1. tetragonal ZnCu2O4 (I41/amd), carriers: electrons, per-atom: 0.05: PBEsol SC transition temperature (electron-doped, 0.05 e⁻/atom) 0.0 K, Tc (anisotropic, 0.05 e⁻/atom doping) 0.2 K, electron-phonon coupling constant λ at a doping of 0.05 electrons per atom 0.28, logarithmic average phonon frequency ω_log at a doping of 0.05 electrons per atom 30.2 meV